Simulation summary

| compound | system | theory | remark | result |
|---|---|---|---|---|
| bare rhodium(111) | reaction [C4H9S]* + MoCl5 → Cl* + [C4H9S]MoCl4 at a full inhibitor layer of butanethiol (bound by BuSH → C4H9S* + ½ H2; 7.0 per nm²), less one molecule per cell,, 0.99 nm² cell | rev-vdW-DF2//r2SCAN+rVV10 | not checked against measurements; a higher saddle may lie on the way; a lower path may exist; from a constrained structure, not a true saddle; its electronic state is in doubt; r2SCAN+rVV10's magnetism here may be an artefact; the reference layer relaxed to a lower form; the true top may be higher | ΔE_TS (vs. separated reactants) 2.66 eV |
| non-crystalline HfO2 with 6.7 surface OH groups per square nanometer | reaction Hf(NMe2)4 → HfC8H24N4(H)* (in which the surface's O-H bond parts, with what it took from the surface in brackets; Hf(NMe2)4 = tetrakis(dimethylamido)hafnium) at a full inhibitor layer of 1-octanethiol (bound by OctSH + OH* → C8H17S* + H2O; 4.2 per nm²), less one molecule per cell,, 1.19 nm² cell | r2SCAN+rVV10 | not checked against measurements; from a constrained structure, not a true saddle; one patch of a glass that a learned potential made; the top may be a constrained point on the way into the layer | ΔE_TS (vs. separated reactants) -0.31 eV; activation energy from the adsorbed state 0.42 eV |
| wurtzite CoO(0001) with 5.7 bridging OH per nm² (a model of cobalt's native oxide) | reaction O-[C6H11]* + MoCl5 → O-MoCl4* + [C6H11]Cl* at a full inhibitor layer of 3-hexyne (bound by hexyne + H* → C6H11*; 2.8 per nm²), less one molecule per cell,, 1.40 nm² cell | r2SCAN+rVV10 | not checked against measurements; an unconfirmed saddle; its electronic state is in doubt | ΔE_TS (vs. separated reactants) -0.45 eV; activation energy from the adsorbed state 2.68 eV |
| bare molybdenum(110) | reaction C8H18O3P* + H2 → OctPO3H2 + H* at a full inhibitor layer of octylphosphonic acid (bound by OctPO3H2 → PC8H18O3* + ½ H2; 5.9 per nm²), 1.54 nm² cell | rev-vdW-DF2//r2SCAN+rVV10 | r2SCAN+rVV10 missed its lab check on layers' densities and losses | ΔE_TS (vs. separated reactants) 1.16 eV; ΔE_rxn (separated reactants → adsorbed products) 1.15 eV; reaction energy from the separated reactants to the separated products, with the surface annealed 1.00 eV |
| bare cubic TaN(100), distorted | reaction Hf(NMe2)4 → Hf(NMe2)3* + NMe2* (Hf(NMe2)4 = tetrakis(dimethylamido)hafnium) at a full inhibitor layer of aniline (bound by aniline → C6H6N* + ½ H2; 3.9 per nm²), 1.54 nm² cell | rev-vdW-DF2//r2SCAN+rVV10 | not checked against measurements; a structure isn't fully relaxed; from a constrained structure, not a true saddle; its electronic state is in doubt; the ideal slab's distortion is peculiar to this cell | ΔE_TS (vs. separated reactants) 3.72 eV; activation energy from the adsorbed state 4.37 eV; change in transition-state energy on inhibition, inhibited minus uninhibited, most favourable site on each surface 6.20 eV |
| non-crystalline Al2O3 with 7.2 surface OH groups per square nanometer | reaction O-H* + RuO4 → O-RuO3(OH)*, 1.11 nm² cell | rev-vdW-DF2//r2SCAN+rVV10 | r2SCAN+rVV10 missed its lab check on barriers; one patch of a glass that a learned potential made; the slab has a lower form | ΔE_TS (vs. separated reactants) 0.77 eV |
| disordered RuO2 layer on Ru(0001), with 3.8 OH per nm² (a model of ruthenium's native oxide) | reaction MoO2Br2 → MoO2Br* + Br*, 1.57 nm² cell | optB88-vdW//r2SCAN+rVV10 | r2SCAN+rVV10 missed its lab check on barriers; its electronic state is in doubt; one patch of a glass that a learned potential made; the saddle may be that of another motion | ΔE_TS (vs. separated reactants) -0.93 eV |
| Si(100)-(2×1), with one OH and one H on each dimer, and every OH on the same side of the row | reaction O-H* + MoCl5 → O-MoCl4* + HCl, 1.18 nm² cell | HSE06-D3(BJ)//r2SCAN+rVV10 with a CCSD(T) cluster correction | r2SCAN+rVV10 missed its lab check on barriers; other bonds change too | ΔE_TS (vs. separated reactants) -1.12 eV |
| amorphous Si3N4 with surface densities of 4.3 NH2 and 4.3 NH per nm² | reaction N-H* + Ru(EtCp)2 → N-Ru(EtCp)* + EtCpH (Ru(EtCp)2 = bis(ethylcyclopentadienyl)ruthenium) at a full inhibitor layer of (3-aminopropyl)triethoxysilane (bound by APTES → SiC9H22NO3* + H*; 1.7 per nm²), 1.16 nm² cell | ωB97M-V//r2SCAN+rVV10 | not checked against measurements; an unconfirmed saddle; its edge-sharing tetrahedra may be unusually reactive; one patch of a glass that a learned potential made; the reference layer relaxed to a lower form; the slab has a lower form | ΔE_TS (vs. separated reactants) 2.29 eV; activation energy from the adsorbed state 3.39 eV; change in transition-state energy on inhibition, inhibited minus uninhibited, most favourable site on each surface 0.30 eV |
| bare tungsten(110) | reaction [C4H9S]* + AlCl3 → Cl* + [C4H9S]AlCl2* at a full inhibitor layer of butanethiol (bound by BuSH → C4H9S* + ½ H2; 6.1 per nm²), 1.48 nm² cell | optB88-vdW//r2SCAN+rVV10 | not checked against measurements; from a constrained structure, not a true saddle; the top may be a constrained point on the way into the layer | ΔE_TS (vs. separated reactants) 2.44 eV |
| bare TiN(100) | reaction [C5H7O2]* + Ru(EtCp)(NC4H4) → EtCp* + [C5H7O2]Ru(NC4H4)* (Ru(EtCp)(NC4H4) = (ethylcyclopentadienyl)(pyrrolyl)ruthenium) at a full inhibitor layer of acetylacetone (enol) (bound by Hacac → C5H7O2* + ½ H2; 3.4 per nm²), 1.78 nm² cell | r2SCAN+rVV10 | not checked against measurements; from a constrained structure, not a true saddle; its electronic state is in doubt | ΔE_TS (vs. separated reactants) 6.27 eV; activation energy from the adsorbed state 6.85 eV |
| amorphous SiO2 dried to 1.4 free OH per nm², with strained Si atoms exposed | reaction [C2H6N]* + Ru(tmm)(CO)3 → [C2H6N]Ru(tmm)(CO)2* + CO (Ru(tmm)(CO)3 = tricarbonyl(trimethylenemethane)ruthenium) at a full inhibitor layer of (dimethylamino)trimethylsilane (bound by SiMe3(NMe2) → SiC3H9* + C2H6N*; 0.7 per nm²), 1.45 nm² cell | ωB97M-V//r2SCAN+rVV10 | not checked against measurements; an unconfirmed saddle; one patch of a glass that a learned potential made; the slab has a lower form | ΔE_TS (vs. separated reactants) 1.39 eV; activation energy from the adsorbed state 2.20 eV |
| amorphous MoO3 with 4.1 OH per nm² (a model of molybdenum's native oxide) | reaction [C5H4N]H* + Hf(NMe2)4 → [C5H4N]Hf(NMe2)3* + HNMe2 (Hf(NMe2)4 = tetrakis(dimethylamido)hafnium) at a full inhibitor layer of pyridine (bound by pyridine → C5H4N* + H*; 2.0 per nm²), 1.46 nm² cell | HSE06-D3(BJ)//r2SCAN+rVV10 | not checked against measurements; from a constrained structure, not a true saddle; its electronic state is in doubt; one patch of a glass that a learned potential made | ΔE_TS (vs. separated reactants) -0.66 eV; activation energy from the adsorbed state 0.38 eV |
| bare copper(111) | reaction [C6H5N]H* + Ta(NMe2)5 → [C6H5N]Ta(NMe2)4* + HNMe2 (Ta(NMe2)5 = pentakis(dimethylamido)tantalum) at a full inhibitor layer of aniline (bound by aniline → C6H6N* + ½ H2; 5.4 per nm²), 1.48 nm² cell | optB88-vdW//r2SCAN+rVV10 | not checked against measurements; a lower path may exist; an inhibitor lifts off the surface, over an unknown barrier; from a constrained structure, not a true saddle; includes a rearrangement of the surface; its electronic state is in doubt | ΔE_TS (vs. separated reactants) 7.80 eV; activation energy from the adsorbed state 8.66 eV |
| bare ruthenium(0001) | reaction [C2H3O2]* + HfCp2Me2 → Me* + [C2H3O2]Hf(C5H5)2Me* (HfCp2Me2 = bis(cyclopentadienyl)dimethylhafnium) at a full inhibitor layer of acetic acid (bound by AcOH → C2H3O2* + ½ H2; 7.6 per nm²), 1.57 nm² cell | optB88-vdW//r2SCAN+rVV10 | not checked against measurements; from a constrained structure, not a true saddle | ΔE_TS (vs. separated reactants) 4.35 eV; activation energy from the adsorbed state 4.97 eV |
| bare NiAl(110) | reaction Hf(NMe2)4 → Hf(NMe2)3* + NMe2* (Hf(NMe2)4 = tetrakis(dimethylamido)hafnium) at a full inhibitor layer of butanethiol (bound by BuSH → C4H9S* + ½ H2; 6.5 per nm²), 0.92 nm² cell | r2SCAN+rVV10 | not checked against measurements; a surface atom is drawn up, over an unknown barrier; an inhibitor lifts off the surface, over an unknown barrier; an unconfirmed saddle; includes a rearrangement of the surface | ΔE_TS (vs. separated reactants) 1.69 eV; change in transition-state energy on inhibition, inhibited minus uninhibited, most favourable site on each surface 3.44 eV |